First-principles data

At the r²SCAN level, a (0 0 1)-oriented Nd3Cu4Ge4 surface (#71) (outermost layer a half-occupied layer of Nd, subsurface 2 Cu) shows a work function Φ of 3.20 eV.

At the r²SCAN level, a (1 0 0)-oriented Mg3Mn2Al18 surface (#227) (outermost layer 4 Al, subsurface Al) shows a work function Φ of 4.16 eV.

According to r²SCAN, a (1 1 1)-oriented Nb6RhPd surface (#200) (outermost layer a half-occupied layer of Pd, subsurface 3 Nb) has a work function Φ of 3.79 eV.

At the r²SCAN level, the (103) surface of LaMnCoSi2 (I-4m2) (ending in half a plane of Mn over Co) shows a work function Φ of 3.50 eV.

At the r²SCAN level, the (10-10) surface of BaIrAl9 (P63/mmc) (ending in Al over 4 Al) shows a work function Φ of 4.02 eV.

At the r²SCAN level, a (0 0 1)-oriented Y3ScAl4 surface (#123) (outermost layer Al, subsurface Y, Al, Y, Al and Sc) shows a work function Φ of 3.88 eV.

At the r²SCAN level, the (21-30) surface of Ca5Ir3O12 (P-62m) (ending in O (out of CaO2) over O, Ir (out of CaIr) and Ca) shows a work function Φ of 6.03 eV.

According to r²SCAN, a (1 1 1)-oriented TmRh3C surface (#221) (outermost layer C, subsurface TmRh3) has a work function Φ of 4.55 eV.

At the r²SCAN level, a (2 0 -1)-oriented Sc5SbSe5 surface (#12) (outermost layer Sc2Se3, subsurface Sc3SbSe2) shows a work function Φ of 3.61 eV.

At the r²SCAN level, a (10-10)-oriented SmPdP surface (#194) (outermost layer PdP, subsurface 2 Sm) shows a work function Φ of 4.09 eV.

According to r²SCAN, a (0001)-oriented Sc3Mg3Rh2 surface (#189) (outermost layer Mg3Rh2, subsurface 3 Sc) has a work function Φ of 3.77 eV.

According to r²SCAN, the (101) surface of ScFe4Al8 (I4/mmm) (ending in ScFe2Al2 over Al) has a work function Φ of 4.18 eV.

At the r²SCAN level, a (0 0 1)-oriented SrPtAuSn2 surface (#129) (outermost layer a half-occupied layer of Au, subsurface Sn) shows a work function Φ of 4.47 eV.

At the r²SCAN level, a (0001)-oriented Zr5Sb3P surface (#193) (outermost layer Zr (out of Zr2P), subsurface Zr3Sb3) shows a work function Φ of 3.15 eV.

At the r²SCAN level, a (0001)-oriented CaAu3Al7 surface (#167) (outermost layer Ca, subsurface 3 Al) shows a work function Φ of 3.12 eV.

At the r²SCAN level, a (1 0 0)-oriented Co2CrGa Heusler alloy surface (outermost layer 2 Co, subsurface CrGa) shows a work function Φ of 4.27 eV.

At the r²SCAN level, a (1 1 2)-oriented Sr2Cu3O4Cl2 surface (#139) (outermost layer Cu2O2, subsurface Sr) shows a work function Φ of 4.41 eV.

At the r²SCAN+rVV10 level, a (0001)-oriented Eu2PI surface (#166) (outermost layer a half-occupied layer of I, subsurface Eu) shows a work function Φ of 3.55 eV.

At the r²SCAN level, a (1 1 0)-oriented antiperovskite MgNi3C surface (outermost layer MgNiC, subsurface 2 Ni) shows a work function Φ of 3.92 eV.

According to r²SCAN, the (101) surface of TiAu2 (I4/mmm) (ending in half a plane of Au over Au) has a work function Φ of 4.68 eV.

At the r²SCAN level, a (0 1 0)-oriented Sc2Ni3Pt3 surface (#47) (outermost layer Sc2NiPt, subsurface Ni2Pt2) shows a work function Φ of 4.14 eV.

According to r²SCAN, a (1 1 0)-oriented Nb4Fe2N surface (#227) (outermost layer a half-occupied layer of Fe, subsurface 2 Nb) has a work function Φ of 3.81 eV.

According to r²SCAN, a (1 1 1)-oriented MgCu2-type SrAl2 surface (outermost layer a half-occupied layer of Al, subsurface Sr) has a work function Φ of 2.22 eV.

According to r²SCAN, the (001) surface of Ce2CoIn8 (P4/mmm) (ending in CeIn over 2 In) has a work function Φ of 3.17 eV.